FeSi-type AuBe was studied in r2SCAN, where its crystal density equals 13.29 g/cm3, its decomposition energy ΔE_d (compound minus competing phases) equals -10 meV per atom, its cohesive energy of the solid equals 3.74 eV per atom and its density of states at the Fermi energy equals 0.27 per eV per atom.
Sc7N [P63/mmc, No. 194] was studied in r2SCAN, where its volume equals 21.5 A^3/atom.
Within r2SCAN, SrAg3GaSe4 [P-42m, No. 111] is found to have a volume of 23.7 A^3/atom.
AgSbTeSe [R3m] was studied in r2SCAN+rVV10, where its shear modulus μ equals 22 GPa and its E-modulus equals 60 GPa.
Ba2Co5P4 [C2/m, No. 12] was studied in r2SCAN, where its ΔE_f equals -0.72 eV per atom.
Ag11Mg11Fe3AlO3F39 [P1, No. 1] was studied in r2SCAN (remark: the magnetic order is undecided), where its total magnetic moment per atom equals 0.07 μ_B/atom.
Ga2Si [P63/mmc, No. 194] was studied in r2SCAN, where its volume equals 21.1 A^3/atom.
Mg2IrO4 [Imma, No. 74] was studied in r2SCAN, where its calculated direct gap E_g^dir equals 0.31 eV.
Within r2SCAN, TiSi2O5 [P1, No. 1] is found to have a crystal density of 2.89 g/cm3, a decomposition energy ΔE_d (compound minus competing phases) of 71 meV per atom, a cohesive energy of the solid of 6.44 eV per atom and a density of states at the Fermi energy of 0.03 per eV per atom.
Within r2SCAN, YMo2Mn [P21/m, No. 11] is found to have a largest site-resolved magnetic moment of 3.82 μB, a magnetisation μ_0M of 0.00 T, a magnitude of the spin polarisation P at the Fermi energy of 0.00 % and an energy change from FM to the most stable non-FM ordering of -116 meV per magnetic atom.
Within r2SCAN, ScHf2N [C2/m, No. 12] is found to have a volume of 17.0 A^3/atom.
Ca5CAs2 [Pmc21, No. 26] was studied in r2SCAN+rVV10, where its largest site-resolved magnetic moment equals 0.12 μB and its magnetisation μ_0M equals 0.00 T.
Within r2SCAN+DMFT at 600 K with a fixed double counting, LuFe4Si2 [Pnnm, No. 58] (double counting: fixed, bands: r2scan, kelvin: 600) is found to have a magnetic-ion PDOS normalized to the total DOS at the poorer DMFT gap edge (0 when the gap is absent or determined by a wide band) of 0.00 %.
Within r2SCAN, Li2Se [I4/mmm] is found to have a ΔE_f of -1.39 eV per atom. Experiment gives Li2Se (Fm-3m) a formation enthalpy of -96 kcal/mol, or -1.39 eV/atom (298 K).
SrMnO2(SO4) [P-1, No. 2] was studied in r2SCAN+U, where its ΔE_f equals -2.10 eV per atom.
Within evGW0, InGa(BO3)2 [R-3, No. 148] is found to have a calculated band-gap energy of 6.60 eV.
Within r2SCAN, Nb2InSn [Pm, No. 6] is found to have a volume of 21.5 A^3/atom.
K2CuBi (100) [Cmcm, No. 63] was studied in r2SCAN+rVV10, where its VBM depth below vacuum equals 1.94 eV.
NbFe2B4 [Immm, No. 71] was studied in r2SCAN, where its ΔE_f equals -0.45 eV per atom.
perovskite strontium cobaltite was studied in r2SCAN, where its shear modulus μ equals 76 GPa and its E-modulus equals 196 GPa.
iodine(V) oxide (001) [P21/c, No. 14] was studied in r2SCAN, where its surface formation energy equals 0.22 J/m^2.
BaAg2Te2O8 (001) [C2, No. 5] was studied in r2SCAN (remark: perhaps lowered by a distortion), where its surface formation energy equals 0.53 J/m^2.
Within r2SCAN+U, tungsten dioxide [P42/mnm, No. 136] is found to have a largest site-resolved magnetic moment of 1.01 μB, a magnetisation μ_0M of 0.67 T, a magnitude of the spin polarisation P at the Fermi energy of 100 % and an energy change from FM to the most stable non-FM ordering of 19 meV per magnetic atom.
Nb3Pd4C3 [P4/nmm, No. 129] was studied in r2SCAN, where its calculated band-gap energy equals 0.00 eV.
Within r2SCAN, the (10-11) surface of Zr2(CN2)N2 [P-3m1] is found to have a surface formation energy of 0.96 J/m^2.
Ga6AlAs7 [R3, No. 146] (light: sun, lifetime: 1, gap: HSE06, bands: hse06) was studied in a photovoltaic cell's simulation (drift-diffusion, with HSE06's gap and carriers and r2SCAN's spectrum), where its photovoltaic efficiency η in sunlight equals 19.6 %, its open-circuit voltage under solar illumination equals 0.85 V, its J_sc/P_in under sunlight equals 288 mA/W and its fill factor (FF) under sunlight equals 80 %.
Within r2SCAN, Pd2HfO5 [Pm, No. 6] is found to have a volume of 11.8 A^3/atom.
Nb2SeS2 [P21/m, No. 11] was studied in r2SCAN+rVV10, where its crystal density equals 5.76 g/cm3, its decomposition energy ΔE_d (compound minus competing phases) equals 44 meV per atom, its cohesive energy of the solid equals 5.69 eV per atom and its density of states at the Fermi energy equals 0.38 per eV per atom.
Within r2SCAN, Ti7MnC8 [Fm-3m, No. 225] is found to have a calculated band-gap energy of 0.00 eV.
ZnRh2O5 [Pmn21, No. 31] was studied in r2SCAN, where its volume equals 10.7 A^3/atom.
Cr5Co7Ga4 [P-43m, No. 215] was studied in r2SCAN, where its total magnetic moment per atom equals 0.58 μ_B/atom.
ZrGaSi2 [I4/mmm, No. 139] was studied in r2SCAN, where its total magnetic moment per atom equals 0.00 μ_B/atom.